Simulation summary

CaZn3O4 in Cm, N on O's site, site 2a at 0.31 0 0.29 by r²SCAN with HSE06 band edges (remark: further charges may be stable) => transition level ε(3+/0) measured from the VBM 0.93 eV, transition level ε(3+/0) measured down from the CBM 2.09 eV, transition level ε(0/-) measured from the VBM 1.77 eV, transition level ε(0/-) measured down from the CBM 1.25 eV
PtSnTe in Pca2$_{1}$, #29, fluorine on the tellurium site (F$_{Te}$) by r²SCAN with HSE06 band edges (remark: further charges may be stable) => transition level ε(+/0) measured from the VBM 0.16 eV, transition level ε(+/0) measured down from the CBM 0.01 eV